Calculated properties

* ordered Mo0.5W0.5PBr (P-6m2): PBE+D3(BJ) average DOS within approximately ±0.2 eV of the Fermi level 0.918 states/eV per atom